Calculated properties

SiSn [P1], B-for-Si substitution (site 4 of 4), 1 in 16
functional: LDA
electronic density of states near the Fermi level (within about 0.4 eV): 0.131 states/eV per atom

In3Al2GaN6 [Cm], (010) surface, 14.9 Å film
functional: PBE0@PBE
calculated energy band gap: 2.4 eV

MoN [P31c], neutral missing N atom (site 2 of 2), 48-atom cell
functional: LDA
electronic density of states near the Fermi level (within about 0.4 eV): 0.417 states/eV per atom

BiSbSeTe$_2$ [R3m], 2D form, 3 layers
functional: PBEsol+D3(BJ)
remark: doubtful
electron affinity (EA): 4.5 eV